{"compound": "F8Hg2KPd", "space_group": "P-1, no. 2", "method": "DFT (r2SCAN)", "magnetization M [μB per atom]": 0.0}
{"compound": "CuRh2Zn", "space_group": "P4/mmm, no. 123", "method": "DFT (r2SCAN)", "site-projected magnetic moment of Rh [μ_B]": 0.40, "site-projected magnetic moment of Cu [μ_B]": 0.20}